We ran one-shot HSE06 on r2SCAN+rVV10 orbitals and geometries on a free-standing (011) slab of polar orthorhombic (Pca21) HfO2 with 8 cation layers (polar axis c, with 1 HF taken up on each face per 37 Å² cell) (remark: not checked against measurements; includes the effect of the field from its faces' net charge; it may have no barrier to the lower form; rough, as the bare film leaves this phase; only metastable) and found that its E_ads per HF on the clean slab (negative if exothermic) is -1.537 eV. We ran PBEsol on r2SCAN+rVV10 geometries on a free-standing (011) slab of polar orthorhombic (Pca21) Hf0.5Zr0.5O2 with 12 cation layers (polar axis c, Hf and Zr in alternate planes, 1×2 cell, with 1 × (O²⁻ added on the positive face and O²⁻ taken off on the negative face) per 75 Å² cell) (remark: not checked against measurements; rough, as the bare film leaves this phase) and found that its energy change relative to the bare film per pair of surface charges added (negative = favorable) is 1.499 eV. We ran LDA on r2SCAN+rVV10 geometries on a substrate-free ZrO2 film 8 cation layers thick, cut parallel to the (100) plane of the tetragonal P42/nmc crystal (indexed on a 3.6 × 3.6 × 5.2 Å cell, with 1 NH3 taken up on each face per 37 Å² cell) (remark: not checked against measurements; it may have no barrier to the lower form; rough, as the bare film leaves this phase; only metastable) and found that its E_ads per NH3 on the clean slab (negative if exothermic) is -0.900 eV. When a free-standing (001) film of 6 cation layers cut from brookite (Pbca) TiO2 (indexed on a 9.2 × 5.4 × 5.1 Å cell, with 2 NH3 taken up on each face per 50 Å² cell) is calculated with r2SCAN+rVV10, the E_ads per NH3 on the clean slab (negative if exothermic) is -1.273 eV.